First-principles data

formula; space group; functional; VB1–VB2 splitting [eV]
Sc4Ti3O12; P-1; r2SCAN meta-GGA; 0.01